Calculated properties

## SiO2 on Si0.75Ge0.25(001) strained to Si, Ge atom (bonded to 3 Si at 2.42 to 2.59 Å and 1 Ge at 2.43 Å; 3.6 Å from the defect's centre; 6.5 Å into the Si0.75Ge0.25 from the other interface) at a Si vacancy (charge -1; spin moment 1 μB; 8.9 Å into the Si0.75Ge0.25 from the interface) in a stack
PBEsol ΔSCF on HSE06 geometries results
remark: atoms' shifts narrowly missed their lab check; one small model of the interface; the alloy is an ordered stand-in
Ge 2p core-level shift in the initial-state approximation, with respect to the same atom in the absence of the defect: -0.38 eV
final-state component of the Ge 2p CLS vs. the same atom in the defect-free cell: -0.10 eV